Computed values

Formula  Space group  Case  Functional  Remark  Result
ordered Sc0.5In0.5N  #166  at p = 15 GPa  r2SCAN  -  lowest optical-branch frequency at the BZ center (negative for an imaginary mode) 165.5 cm-1; orientation-averaged phonon thermal conductivity at 300 K 26.02 W/m·K; phonon thermal conductivity perpendicular to the c-axis at 300 K 27.23 W/m·K; c-axis phonon thermal conductivity κ_ph at T = 300 K 23.60 W/m·K; direction-averaged lattice contribution to the thermal conductivity at 300 K with every element isotopically pure 26.07 W/m·K
InAg2Ti  #216  -  PET-OMAD-S (machine-learned potential)  -  lowest optical-branch frequency at the BZ center (negative for an imaginary mode) 123.8 cm-1
CaNaRb2F6  #225  -  PBEsol  -  lowest optical-branch frequency at the BZ center (negative for an imaginary mode) -52.26 cm-1
Ca4La4IrRu  I4/mmm  -  PBEsol  -  lowest optical-branch frequency at the BZ center (negative for an imaginary mode) -33.87 cm-1
Mo4Al3Pt  Fmm2  -  SevenNet-l3i5 (machine-learned potential)  -  lowest optical-branch frequency at the BZ center (negative for an imaginary mode) 28.31 cm-1
Ag2B  #58  -  PBEsol  doubtful: it relaxed to a cell whose proportions differ from the given one's by over 8%  lowest optical-branch frequency at the BZ center (negative for an imaginary mode) -96.63 cm-1
MgPt6Pd  Fm-3m  -  SG4  -  lowest optical-branch frequency at the BZ center (negative for an imaginary mode) 92.57 cm-1
Hf3MoC4  Pmmm  -  PET-OMat-S (machine-learned potential)  -  lowest optical-branch frequency at the BZ center (negative for an imaginary mode) 97.63 cm-1